N on the O site in LiNbO3-type MgSnO3 was studied in HSE06, where its (3+/2+) triple donor level above the valence band equals 1.09 eV, its (3+/2+) triple donor level below the conduction band equals 3.06 eV, its (0/1-) acceptor level above the valence band equals 2.76 eV and its (0/1-) acceptor level below the conduction band equals 1.39 eV.